Calculated properties

InCuSeS (space group Cc); r²SCAN; number of electrons in occupied 3d states per Cu atom 9.8; occupied Cu 3d band center relative to the valence band maximum -1.76 eV; number of electrons in occupied 5s states per In atom 1.0; occupied In 5s band center relative to the valence band maximum -6.85 eV; number of electrons in occupied 5p states per In atom 1.5; number of electrons in occupied 4p states per Se atom 4.7
GaPd$_{8}$Ca$_{3}$ (space group R3m); r²SCAN; number of electrons in occupied 4d states per Pd atom 9.4; palladium 4d band centre (filled states only, Fermi level at zero) -2.73 eV; number of electrons in occupied 4s states per Ga atom 1.6; gallium 4s band centre (filled states only, Fermi level at zero) -5.53 eV; number of electrons in occupied 4p states per Ga atom 1.9; gallium 4p band centre (filled states only, Fermi level at zero) -3.12 eV